Zn3CdMg2O6 [No. 8] by GGA-PBE => avg. distance from Zn to its 4 NNs 2.011 angstrom
Al2NiNb [No. 119], Zn dopant on an Al site (site 1 of 2), 1 in 18 by r²SCAN => electronic density of states near the Fermi level (within about 0.4 eV) 0.769 states/eV per atom
WTa3N4 [No. 187], Mo dopant on a W site, 1 in 4 by SCAN => electronic density of states near the Fermi level (within about 0.4 eV) 0.232 states/eV per atom
SrCdF4 [R-3m], S substituting for F (4-fold site), 1 in 16 by GGA-PBEsol => doped-site bond distance d_avg, averaged over the 4 nearest neighbours 2.703 angstrom, change in average atomic volume 11.16 %